First-principles data

crystal & system & theory & remark & transition level above valence band of 4H-SiC (+2/+1) [eV] & transition level above valence band of 4H-SiC (+1/0) [eV] & transition level above valence band of 4H-SiC (0/-1) [eV] \\
\hline
Si vacancy near the interface of SiO2 on 4H-SiC(11-20) & on the 4H-SiC side, 6.8 Å from interface 2, site with 4 C nearest neighbors & DFT (r2SCAN) & one site in one model; the defect moves or rebonds away from this site; the same calculation in HSE06 missed its lab check & 0.94 & 1.63 & 1.23 \\